Computed values

## Ca2Sc2Si2O in I4/mmm, at 300 K
r2SCAN results
wavenumber below which vibrational modes carry 50% of the heat current: 77 cm-1
wavenumber below which vibrational modes carry 90% of the heat current: 214 cm-1

## YTiO<sub>3</sub>F in C2/m, 300 K
r2SCAN results
cubic-to-harmonic force ratio in percent at classical thermal displacements: 14
% of heat-carrying phonon scattering from 4ph processes: 7
percentage contribution of tunneling to thermal conductivity: 11

## YPt<sub>2</sub>B in P6<sub>2</sub>22
r2SCAN results
combined compliance S11 + S12 (0 K): 4.28 1/TPa
S<sub>13</sub> at 0 K: -2.48 1/TPa
S<sub>33</sub> at 0 K: 7.34 1/TPa

## CaTaO<sub>2</sub>N in Pmc2<sub>1</sub>, free holes
HSE06+SOC results
(S²σ/τ)_max at T = 300 K: 25 ×10¹⁰ W/(m K² s)
(S²σ/τ)_max at T = 600 K: 40 ×10¹⁰ W/(m K² s)
(S²σ/τ)_max at T = 900 K: 55 ×10¹⁰ W/(m K² s)

## La<sub>2</sub>GeI<sub>2</sub> in R-3m, n-type carriers
r²SCAN+SOC results
remark: The undoped crystal's own electrons and holes change the coefficient by 10 μV/K or more up to 10¹⁹ per cm³ at 600 K and up to 10²⁰ at 900 K, and the second set's often at heavier doping and lower temperature too. Those values hang on the gap, and on giving electrons and holes the same relaxation time. r2SCAN usually makes a gap too narrow. HSE06 gives these bands a gap of 0.60 eV
S at carrier concentration 1e+18 cm⁻³ and T = 900 K: -218 μV K⁻¹
S at carrier concentration 1e+19 cm⁻³ and T = 900 K: -266 μV K⁻¹
S at carrier concentration 1e+20 cm⁻³ and T = 900 K: -278 μV K⁻¹
S at carrier concentration 1e+21 cm⁻³ and T = 900 K: -100 μV K⁻¹

## HfP<sub>2</sub>S<sub>6</sub> in Fdd2, free holes
r²SCAN+SOC results
(S²σ/τ)_max at T = 300 K: 13 ×10¹⁰ W/(m K² s)
(S²σ/τ)_max at T = 600 K: 16 ×10¹⁰ W/(m K² s)
(S²σ/τ)_max at T = 900 K: 17 ×10¹⁰ W/(m K² s)

## TiNb<sub>3</sub>O<sub>6</sub> in R-3, free holes
HSE06+SOC results
S at carrier concentration 1e+18 cm⁻³ and T = 900 K: 706 μV K⁻¹
S at carrier concentration 1e+19 cm⁻³ and T = 900 K: 557 μV K⁻¹
S at carrier concentration 1e+20 cm⁻³ and T = 900 K: 359 μV K⁻¹
S at carrier concentration 1e+21 cm⁻³ and T = 900 K: 158 μV K⁻¹

## BaSnRuO<sub>6</sub> in P-31c
r2SCAN results
remark: has imaginary modes; without LO-TO splitting
top zone-centre optical mode: 697 cm-1

## Cu<sub>2</sub>SnS<sub>3</sub> in Cmc2<sub>1</sub>
r2SCAN results
remark: without LO-TO splitting
top zone-centre optical mode: 358 cm-1

## hexagonal Li2O2 in P63/mmc
r2SCAN results
frequency ω of the strongest infrared-active mode: 525 cm-1
infrared intensity I<sub>IR</sub> of the strongest IR-active phonon: 466 km/mol
total IR intensity: 1300 km/mol
highest polar longitudinal optical phonon frequency: 705 cm-1

## Tb<sub>3</sub>FeGaS<sub>7</sub> in P6<sub>3</sub>
r2SCAN results
Tb-projected ⟨ω<sub>ph</sub>⟩: 98 cm-1
Fe-projected ⟨ω<sub>ph</sub>⟩: 136 cm-1
Ga-projected ⟨ω<sub>ph</sub>⟩: 191 cm-1
S-projected ⟨ω<sub>ph</sub>⟩: 244 cm-1

## CuMn<sub>2</sub>(PO<sub>4</sub>)<sub>2</sub> in P-1
r²SCAN+U results
remark: without LO-TO splitting
top zone-centre optical mode: 1088 cm-1